According to r²SCAN, Mg3Ga2S6 (magnesium gallium sulfide) (space group R3) has a lattice thermal conductivity in its best direction at 300 K by the Boltzmann equation in r2SCAN of 6.23 W/(m K).
At the Boltzmann equation in r2SCAN level, CaSc4Ge3O13 (space group P63) shows a share of the lattice thermal conductivity that is tunnelling between modes at 300 K by the Boltzmann equation in r2SCAN of 36.32 %, a ratio of the best direction's lattice thermal conductivity to the worst's at 300 K by the Boltzmann equation in r2SCAN of 1.88, a lattice thermal conductivity in its worst direction at 300 K by the Boltzmann equation in r2SCAN of 1.85 W/(m K), a mean width of the phonons, as a share of their frequency, at 300 K by the Boltzmann equation in r2SCAN of 2.96 % and a mean lattice thermal conductivity in r2SCAN at 300 K of 2.39 W/(m K).
At the a fit to the RPA's screening (on r2SCAN's bands) level, Hf3Ni3Sb4 (hafnium nickel antimonide) (space group I-43d) shows an inverse range of the screening of 1.40 Å⁻¹.
At the r2SCAN+rVV10 level, Zn2TaN3 (space group Cmc21) (remark: without LO-TO splitting) shows a highest zone-center phonon of 848 cm⁻¹.
At the HSE level, lithium metaantimonate (space group R-3) shows a calculated least direct gap of 5.10 eV.
According to phonons alone in r2SCAN, at 300 K, intermetallic Cu8In (space group P-31m) (spin-orbit: if heavy) has a phonon-limited resistivity at 300 K in r2SCAN, with any correction for spin-orbit coupling of 3.69 μΩ cm and a mean free path of electrons at 300 K in r2SCAN, with any correction for spin-orbit coupling of 22.2 nm.
According to r²SCAN, AgInTe2 (space group I-42d) has a lattice thermal conductivity in its best direction at 300 K by the Boltzmann equation in r2SCAN of 2.01 W/(m K).
According to r²SCAN, intermetallic BaAu3Bi3 (space group Pmmn) has a magnetic moment of 0.0 μB per atom.